{"formula": "MgZnO2", "sg": "#26", "case": "neutral Zn self-interstitial, supercell size: 32 atoms", "xc": "r2SCAN", "maximum atomic displacement in the host lattice [Å]": 0.622}